Calculations on Cd₃Te₂S [P3m1, No. 156] with derived from HSE06 and from an estimate of the branch point (r2SCAN) yield a shifted BPE referenced to the top of the valence band of 0.938 eV.
With r2SCAN+rVV10, we obtain for the orthorhombic LaFeO₃ (001)/cubic Si (110) interface, fit 2 a work of separation W_sep of 1.92 J m-2, a shortest interatomic distance across the interface of 1.71 Å and an interface dipole (ID) of -1.39 eV.
With r2SCAN+rVV10 with HSE06 band edges, we obtain for I4/m Nb4N5(100) on Pmn21 Ag3PS4(100) (remark: this method failed a lab check: a barrier's change between two metals on one substrate) a Φ_Bn of 1.15 eV and a Φ_Bp of 1.14 eV.
Calculations on the hexagonal Lu (101̄0)/hexagonal YCuO₂ (101̄0) interface with r2SCAN+rVV10 yield a shortest interatomic distance across the interface of 2.08 Å and an interface dipole (ID) of 0.170 eV.
Calculations on Pmmn CuTe(001) on Cmc21 Ge2ON2(110) with r2SCAN+rVV10 with HSE06 band edges (remark: this method failed a lab check: a barrier's change between two metals on one substrate) yield a Φ_Bn of 2.26 eV and a Φ_Bp of 2.20 eV.
With r2SCAN+rVV10 with HSE06 band edges, we obtain for a trigonal Se (101̄0)/tetragonal MnF₂ (100) stack an E_v(Se) - E_v(MnF₂) of 1.33 eV and an E_c(Se) - E_c(MnF₂) of -1.92 eV.
With r2SCAN+rVV10, we obtain for the tetragonal MoSi₂ (101)/trigonal CuScS₂ (112̄0) interface (remark: this method failed a lab check: work of separation) a work of separation W_sep of 1.46 J m-2.
With r2SCAN+rVV10 with HSE06 band edges, we obtain for R-3m RbSmSe2(0001) on P63/mmc MoSe2(0001) (remark: 4f levels left out) an E_v(RbSmSe₂) - E_v(MoSe₂) of 1.07 eV and an E_c(RbSmSe₂) - E_c(MoSe₂) of 2.18 eV.
Calculations on trigonal Pr₂O₂S (011̄1) covered by orthorhombic CrB (111) with r2SCAN+rVV10 with HSE06 band edges (remark: this method failed a lab check: a barrier's change between two metals on one substrate; 4f levels left out) yield a Φ_Bn of 1.46 eV and a Φ_Bp of 2.41 eV.
With r2SCAN+rVV10, we obtain for the tetragonal BiOI (001)/orthorhombic InGaN₂ (100) [wurtzite (11-20)] interface a work of separation W_sep of 0.444 J m-2, a shortest interatomic distance across the interface of 3.15 Å and an interface dipole (ID) of -0.688 eV.
Calculations on CaLaAg₄ [Imm2, No. 44] with r²SCAN yield a ΔE_f of -0.29 eV atom⁻¹.
Calculations on P-1 Te3SeO8(001) on Pm-3m RbAu(110) with r2SCAN+rVV10 yield a work of separation W_sep of 0.333 J m-2, a shortest interatomic distance across the interface of 2.88 Å and an interface dipole (ID) of 0.532 eV.